[DFT (PBEsol)] Ba2LaRuO6 in P-1 (remark: not the ground state): frequency of the lowest Γ-point optical mode (negative values denote imaginary frequencies) = 52.93 1/cm